Calculated properties

Task: estimate the PET-OMAD-S (machine-learned potential) result for the ordered TaW₀.₅Mo₀.₅Si₄ (010) surface (#35) (4.0 Å thick layer).
Answer: γ_surf 2.2 J/m2

Q: What does WC give for the ordered Cs₀.₅Rb₀.₅H (112̄0) surface (#166) (11.0 Å thick layer) (remark: doubtful: it includes the strain energy of another functional's geometry)?
A: The γ_surf is 0.2 J/m2.

Q: What does PBEsol give for a (110)-oriented surface of sphalerite (ZnS) (7.6 Å thick layer)?
A: The γ_surf is 0.5 J/m2.

Q: What does r²SCAN+rVV10 give for the (100) surface of HfTiO4 (C2/m) (5.1 Å film)?
A: The γ_surf is 1.3 J/m2.

Task: estimate the EAM (force field) result for the Ni₃Fe (100) surface (#59) (6.1 Å thick layer).
Answer: γ_surf 1.6 J/m2

Q: What does PBEsol give for the ordered Ta₀.₂₅Nb₀.₇₅O₂ (010) surface (#65) (7.0 Å thick layer)?
A: The γ_surf is 1.1 J/m2.

Q: What does r2SCAN give for the (101) surface of tetragonal BaFe2As2 (I4/mmm) (11.3 Å film) (remark: doubtful: it includes the strain energy of another functional's geometry)?
A: The γ_surf is 1.3 J/m2.

Task: estimate the EAM (force field) result for the (0001) surface of hcp Ni (P63/mmc) (8.2 Å film).
Answer: γ_surf 1.4 J/m2
Experimentally, Ni (Fm-3m) has a mean surface energy of 2.385 J/m² (high temperature, printed temperature unit doubtful).

Task: estimate the SCAN result for the CsI (110) surface (#225) (13.5 Å thick layer) (remark: doubtful: it includes the strain energy of another functional's geometry).
Answer: γ_surf 0.2 J/m2

Task: estimate the PET-OMat-S (machine-learned potential) result for the ordered In₀.₈Ga₀.₂P₀.₄As₀.₆ (112̄0) surface (#160) (4.2 Å thick layer).
Answer: γ_surf 0.4 J/m2

Task: estimate the PBE result for the ordered In₀.₂Ga₀.₄Al₀.₄As (112̄0) surface (#160) (8.2 Å thick layer).
Answer: γ_surf 0.5 J/m2

Q: What does PBEsol give for the GeSiCSn (112̄0) surface (#160) (3.7 Å thick layer)?
A: The γ_surf is 0.9 J/m2.

Q: What does MACE-MPA-0 (machine-learned potential) give for the GeO₂ (110) surface (#20) (4.4 Å thick layer)?
A: The γ_surf is 0.4 J/m2.

Task: estimate the PBEsol result for the (0001) surface of Sr3CrN3 (P63/m) (13.1 Å film) (remark: doubtful: it includes the strain energy of another functional's geometry).
Answer: γ_surf 0.7 J/m2

Q: What does PBEsol give for the Ru₂GaP (100) surface (#4) (14.3 Å thick layer) (remark: doubtful: it includes the strain energy of another functional's geometry)?
A: The γ_surf is 2.4 J/m2.

Task: estimate the PBE result for the ZrRuSi₂ (010) surface (#26) (14.1 Å thick layer) (remark: doubtful: it includes the strain energy of another functional's geometry).
Answer: γ_surf 2.5 J/m2

Q: What does LDA give for the FeB-type LaSi (010) surface (#62) (7.9 Å thick layer) (remark: doubtful: it includes the strain energy of another functional's geometry)?
A: The γ_surf is 1.1 J/m2.

Task: estimate the PET-OMAD-S (machine-learned potential) result for the (010) surface of GeSiO4 (Pc) (15.3 Å film).
Answer: γ_surf 1.7 J/m2

Q: What does r2SCAN give for the chalcopyrite BeSiAs₂ (110) surface (3.8 Å thick layer)?
A: The γ_surf is 0.8 J/m2.

Task: estimate the SevenNet-0 (machine-learned potential) result for the (100) surface of MnFe5 (C2/m) (10.2 Å film).
Answer: γ_surf 1.7 J/m2

Q: What does r2SCAN give for the MgIn₅ (101̄0) surface (#189) (10.1 Å thick layer) (remark: doubtful: it includes the strain energy of another functional's geometry)?
A: The γ_surf is 0.4 J/m2.

Task: estimate the Buckingham (force field) result for the anatase TiO₂ (110) surface (8.0 Å thick layer).
Answer: γ_surf 2.2 J/m2
As measured, TiO2 (anatase, I41/amd) has a mean surface energy of 0.74 J/m² (anhydrous surface).

Q: What does PBEsol give for the SiC (112̄0) surface (#194) (5.7 Å thick layer)?
A: The γ_surf is 1.9 J/m2.
As measured, SiC (phase not stated) has a mean surface energy of 2.8 J/m² (ceramic).

Q: What does r2SCAN give for the (11-20) surface of InGa3AlP5 (R3m) (7.8 Å film)?
A: The γ_surf is 0.8 J/m2.